| formula | case | functional | remark | lowest-energy charge state with the Fermi level at the GaN valence band edge [e] | stable charge state for the Fermi level at the GaN conduction band minimum [e] |
|---|---|---|---|---|---|
| near-interface Ga dangling bond (N3 backbonds) + SH, Si$_{3}$N$_{4}$ on polar GaN | 0.6 Å into the GaN from its (0001) gallium-face interface with Si$_{3}$N$_{4}$ (interface 1) | TASK | one site in one model; shallow levels aren't counted; a lower structure may be missing; the passivant also bonds to other atoms; a nearby site is lower; a lower state of another sort isn't counted; its depth differs with its charge | 2 | 0.00 |
| Zn_Ga near the Al$_{2}$O$_{3}$/GaN(0001) interface | 3.4 Å into the GaN from its (0001) gallium-face interface with Al$_{2}$O$_{3}$ (interface 1) | HISS | one site in one model; shallow levels aren't counted | 0.00 | -1 |